Calculated properties

PBEsol predicts that wolframite-type indium vanadate (P2/c) ((001)-plane biaxial strain: +3%) has a calculated band-gap energy of 1.6 eV. r2SCAN predicts that Ge5Si2C (Cmm2) (at 16 GPa) has a calculated band-gap energy of 0.0 eV.